DFT results

Compound, System, Method, Remark, Lower bound on the imaginary frequency of the transition state [cm^-1]
α-quartz SiO2(0001) with 9.7 × 10¹⁴ F atoms/cm², "etch step (*O)SiF3 + CF4(g) → *OCF3 + SiF4(g) (CF4 breaking the last Si-O back bond; once the site has reacted with 1 HF), 1.44 nm² cell", r²SCAN+rVV10, so low a frequency is only rough, 178